With GGA-PBEsol, we obtain for Rh<sub>2</sub>ZnAl in Fm-3m, #225 (under uniaxial strain of +1% in the [001] direction) a min. optical phonon freq. at Γ (imag. as negative) of 192.9 1/cm.
With GGA-PBEsol, we obtain for Rb3VO4 in I-42m a min. optical phonon freq. at Γ (imag. as negative) of 32.21 1/cm, a mean electronic dielectric constant ε<sub>∞</sub> of 2.723, a long-wavelength refractive index n<sub>∞</sub> averaged over polarisation directions of 1.650 and a refractive index difference n<sub>e</sub> − n<sub>o</sub> of 0.001.